{"formula": "O-MoOF3*-bearing amorphous WO3 surface (4.1 OH per nm², representing native WOx) formed by O-H* + MoOF4 → O-MoOF3* + HF", "case": "reaction MoOF3* + H2 → MoHF3(OH)*, 1.46 nm² cell, gas at 10 Pa", "xc": "transition-state theory on HSE06-D3(BJ)//r²SCAN+rVV10", "remark": "not checked against measurements; from a constrained structure, not a true saddle; one patch of a glass that a learned potential made; the precursor's own reaction is doubtful; the product can fall back, so it assumes a further step that takes 1 s; with estimated vibrations", "log10 of the net rate per site in s⁻¹ at 150 °C, ignoring competing reactions": -23.5, "log10 of the net rate per site in s⁻¹ at 250 °C, ignoring competing reactions": -20.8, "log10 of the net rate per site in s⁻¹ at 350 °C, ignoring competing reactions": -19.3, "log10 of the net rate per site in s⁻¹ at 450 °C, ignoring competing reactions": -18.3}
{"formula": "a-HfO2 slab with 6.7 surface OH per nm²", "case": "reaction C6H6N* + H2O → aniline + OH* at a full inhibitor layer of aniline (bound by aniline + OH* → C6H6N* + H2O; 4.2 per nm²), 1.19 nm² cell, gas at 10 Pa", "xc": "transition-state theory on rev-vdW-DF2//r²SCAN+rVV10", "remark": "r2SCAN+rVV10 missed its lab check on layers' densities and losses; a higher saddle may lie on the way; one patch of a glass that a learned potential made; the loss may only thin the layer", "log10 of the net rate per site in s⁻¹ at 150 °C, ignoring competing reactions": 2.8, "log10 of the net rate per site in s⁻¹ at 250 °C, ignoring competing reactions": 2.4, "log10 of the net rate per site in s⁻¹ at 350 °C, ignoring competing reactions": 2.1, "log10 of the net rate per site in s⁻¹ at 450 °C, ignoring competing reactions": 2.0}